Crystal  Space group  Case  Method  Remark  Result
iPrOH adsorbed on bare GaN(10-10)  -  non-dissociative adsorption, θ = 1.01 nm⁻²  rev-vdW-DF2//r²SCAN+rVV10  not checked against measurements; at best metastable, as a reacted form is lower in r2SCAN+rVV10  adsorption energy E_ads (negative = exothermic) -1.64 eV
hydroxylated (101) surface of α-cristobalite SiO2, 4.9 OH nm⁻², all single silanols  -  reaction O-Cu(dmap)* + N2H4 → O-Cu(NHNH2)* + Hdmap (co-reactant's ligand exchange; following O-H* + Cu(dmap)2 → O-Cu(dmap)* + Hdmap; the grafted Cu is bonded to one O and one OH of the surface; dmap = 1-dimethylamino-2-propoxo), slab model with a 1.63 nm² lateral cell  rev-vdW-DF2//r²SCAN+rVV10  r2SCAN+rVV10 missed its lab check on barriers; a lower path may exist; the reference surface relaxed to a lower form  barrier height referenced to the adsorbed state 0.84 eV; transition-state energy relative to the separated reactants -0.05 eV; reverse activation energy from the adsorbed products 0.27 eV; overall barrier height, largest energy difference between any state and a later, higher one, counting desorption 1.55 eV
HfO2 on SiO2/Si(110)  -  O atom (bonded to 3 Hf at 2.03 to 2.29 Å; 2.4 Å from the defect's centre; 3.2 Å into the amorphous HfO2 from the SiO2/HfO2 interface nearest the channel's upper face) at an O vacancy (charge 0; 2.9 Å into the amorphous HfO2 from the SiO2/HfO2 interface nearest the channel's upper face) in a stack  HSE06 ΔSCF  atoms' shifts narrowly missed their lab check; one small model of the interface; not converged with the cell's size  O 1s core-level shift (CLS) referenced to the same atom in the defect-free cell -0.13 eV
dissociation of adsorbed Si3H8 into adsorbed SiH3SiH2SiH2 and adsorbed H on Ni-terminated δ-Ni2Si(100), axes ordered b < a < c, at a CH2CHCH2 precoverage of 2.9 nm⁻²  -  slab area 1.05 × 10⁻¹⁴ cm² per cell  r²SCAN+rVV10//rev-vdW-DF2  the same calculation in rev-vdW-DF2 missed its lab check on clean surfaces' barriers; the layer rearranges into a higher form than its reference, and a lower one may exist  E_TS relative to the gas-phase reactant -2.22 eV; coverage-induced shift of the transition-state energy from its clean-surface value, both relative to the gas phase 1.70 eV
alpha-aluminium oxide  -  complex of a C dopant on an Al site and a F dopant on an O site, charge state +3, C1 symmetry  PBEsol at r²SCAN's lattice  -  average C–O bond length over 3 bonds to the defect C 1.302 angstrom; average F–Al bond length over 2 bonds to the defect F 1.874 angstrom
transition state in the aqueous cleavage of the Si-O bond of SiH(CH3)2-OSiH3 (a cluster model of a silylated oxide or low-k film) by water  -  3 further explicit waters, in pure water, direct path with no adduct; at this point: Si-O forms, Si-O breaks and 4 H transfers  ωB97M-V/SMD//B3LYP-D4  -  WBI(Si–O_leaving) 0.37; intrinsic atomic orbital (IAO) charge on the Si center 1.35 e; charge of the departing O atom in the intrinsic atomic orbital basis -1.01 e; WBI(Si–O, forming) 0.50
the reaction Co(CH2CHCH2)* + H* → Co* + CH3CHCH2* on Co/Si-terminated CoSi2(110)  -  -  rev-vdW-DF2  the saddle is only one stage's, and another may be higher; DFT didn't follow the whole path  d(Co–C) at the transition state for the bond being cleaved 2.06 angstrom; carbon-hydrogen distance in the activated complex (bond being formed) 1.54 angstrom; modulus of the imaginary harmonic frequency of the transition structure on a rigid slab 759 1/cm; transition-state net Bader charge of the adsorbate -0.31 e; ΔZPE‡ (forward) -0.02 eV
cubic FeAl (iron monoaluminide)  Pm-3m, No. 221  fully relaxed (112)[-1-11] shear deformation  r²SCAN  not checked against measurements; a lower, probably false magnetic state was set aside; run without spin, though a magnetic state lies lower at the highest stress; in r2SCAN an instability sets in before the peak  engineering shear strain at peak shear stress 25.6 %
ZnO (zinc monoxide)  -  P dopant on an O site  HSE06  a further charge may be stable; not checked against measurements  maximum stable charge state 5 e; lowest stable charge state -1 e
gas-phase dissociative ionization e⁻ + S(OiPr)2 → S(OiPr)⁺ + OiPr + 2 e⁻  -  -  B2GP-PLYP-D3(BJ)//ωB97X-D3(BJ)  not checked against measurements  thermodynamic threshold energy at 0 K 11.05 eV
GaAs (gallium monoarsenide)  -  complex of a Cu dopant on a Ga site and a N dopant on an As site, lowest-energy structure taken separately for each charge  HSE06  -  lowest principal value of the elastic dipole tensor for q = -1, E_F = E_VBM (positive = expansive) -19.9 eV; P_2 (principal elastic dipole components ordered P_1 ≤ P_2 ≤ P_3, positive = expansive), q = -1, E_F = E_VBM -14.4 eV; largest principal value of the elastic dipole tensor in charge state -1 with the Fermi level at the VBM (positive for lattice expansion) -11.4 eV
gas-phase product complex Pt(CH3N(CH3)NH)F5·HF from the protonolysis PtF6 + (CH3)2NNH2  -  triplet electronic state  PBE0-D3(BJ)//ωB97X-D3(BJ)  not checked against measurements; strong spin-orbit coupling is left out  relative enthalpy at 298 K (vs. separated reactants) -385.7 kJ mol⁻¹
amorphous LaAlO3 network  -  one He atom, at one cell's bottleneck, in a ring of 1 Al, 3 La and 4 O atoms, centred 1.21 Å from the nearest atom of the undisturbed glass, closest contact He to O 2.15 Å  r²SCAN+rVV10  not checked against measurements; a learned potential made the glass; bonds of the glass change; the top is approximate, as no saddle converged  energy barrier for permeation from the gas phase to the highest saddle point on the most favourable path through the glass 1.25 eV; overall diffusion barrier along the optimal minimum-energy path (MEP) through the glass, referenced to the lowest-energy site 1.09 eV; ZPE correction to the activation energy of permeation 0.06 eV
gas-phase dissociative ionization e⁻ + GeMe3(dmp) → GeMe3⁺ + dmp + 2 e⁻  -  dmp: 3-dimethylaminopropyl  PBE0-D3(BJ)//ωB97X-D3(BJ)  not checked against measurements  thermodynamic threshold energy at 0 K 9.46 eV
otherwise H-passivated C(110) diamond surface  -  reaction C2H4(g) → C2H4* (addition to dangling bonds; one C atom bonds to the bare site) at a bare C atom, H adsorbed on a neighbouring C atom, 1.07 nm² slab cell  rev-vdW-DF2//r²SCAN+rVV10  not checked against measurements  E_ads of the unreacted molecule (negative = bound) -0.21 eV; energy of reaction, from isolated reactants to product 0.04 eV
Sn(CH3)4 + CH3SH → Sn(CH3S)(CH3)3 + CH4 (gas-phase protonolysis)  -  -  transition-state theory with Eckart tunneling on ωB97M-V//ωB97X-D3(BJ)  this method missed its lab check on rates  log10 k at 100 °C (high-pressure limit, k in cm³ molecule⁻¹ s⁻¹) -36.4; log10 k at 200 °C (high-pressure limit, k in cm³ molecule⁻¹ s⁻¹) -31.7; log10 k at 300 °C (high-pressure limit, k in cm³ molecule⁻¹ s⁻¹) -28.6; log10 k at 400 °C (high-pressure limit, k in cm³ molecule⁻¹ s⁻¹) -26.3